Simulation summary

With HSE06 hybrid DFT, we obtain for Ni4RuCo5Rh2 (Cm, no. 8) (remark: doubtful: it includes the strain energy of another functional's geometry) a formation energy per atom of -0.08 eV per atom.